First-principles data

We ran PET-OMAD, Reuss's bound at 300 K (on a structure that the potential relaxed and DFT didn't) on TaSb [P6/mmm] and found that its Reuss-averaged bulk modulus BR at 300 K (ML potential) is 132 GPa.
When NaZnP [P4/nmm, No. 129] is calculated with DFT-HSE06, the theoretical minimum direct energy gap is 1.73 eV, the density ρ is 3.50 g cm⁻³ and the formation energy with respect to competing phases is -83 meV per atom.